Simulation summary

r2SCAN gives the (100) surface of YMnAl [P4/nmm] (6.3 Å film) an E_vac − EF of 3.49 eV.
PBE predicts that the (001) face of cubic V4GaS8 [F-43m, no. 216] (film thickness 4.9 Å) has a nearest-neighbor distance averaged over all atoms of 2.301 Å, a film thickness measured between the outermost atomic centers of 2.845 Å and a closest atom–atom distance of 2.265 Å.
PBE gives the V_F^{0} defect in cubic perovskite rubidium magnesium fluoride (35-atom supercell) an average displacement of first-nearest-neighbor atoms away from the defect site of 0.074 Å and a greatest distance moved by any host atom of 0.074 Å.
PBEsol gives the Li_i^{0} defect in tetragonal zirconia (48-atom supercell) a greatest distance moved by any host atom of 0.169 Å.
PBE predicts that the (111) face of antifluorite potassium telluride (film thickness 19.0 Å) has a surface energy σ of 0.14 J m-2.
PET-MAD-S 1.6 (machine-learned potential) gives trigonal Cs2LiGaH6 [P-3m1, no. 164] an E_f of -0.23 eV atom⁻¹.
PBEsol+D3(BJ) predicts that the (11-20) face of wurtzite gallium phosphide (film thickness 5.8 Å) has a conduction band minimum below the vacuum level of 4.54 eV. Experiment gives GaP (F-43m) an electron affinity of 4 eV (300 K).
SevenNet-l3i5 (machine-learned potential) predicts that the V_Al^{0} defect in monoclinic aluminum tantalate (AlTaO4) [C2/m, no. 12] (vs. pure elements, 36 atoms/cell) has an E_f of 12.00 eV.